Simulation summary

Compound & Symmetry & Functional & Reflectance at 450 nm [%] & Reflectance at 550 nm [%] & Reflectance at 633 nm [%] & Reflectance at 650 nm [%] \\
\hline
ordered YAs₀.₂₅P₀.₇₅ & No. 65 & DFT-r2SCAN & 34 & 35 & 37 & 37 \\
Ta2InC & P63/mmc & DFT-r2SCAN & 46 & 45 & 44 & 45 \\